stannite-type Cu2HgSnTe4 | r2SCAN+rVV10 with HSE06 band edges | p-type pinning level above the valence band edge -0.06 eV | n-type pinning energy below the conduction band minimum -0.01 eV